## NiAl (Pm$\bar{3}$m), [1$\bar{1}$0] step on the (110) surface, unreconstructed single-layer step, vicinal (5 5 $\bar{1}$) surface, terrace width 14.3 Å, most stable edge termination in PBEsol at mid-range chemical potentials, lowest-coordinated atom 7-fold Al, excess of 0.5 Al atoms per period relative to bulk plus terraces, for the 9-fold coordinated Ni atom (cutoff 2.98 Å)
PBEsol results
displacement Δz from the ideal bulk site along the outward normal of the vicinal surface: -0.17 Å
average change from bulk in the lengths of bonds to neighboring atoms: -1.9 %
mean energy of the filled d states (E$_{F}$ set to zero): -2.00 eV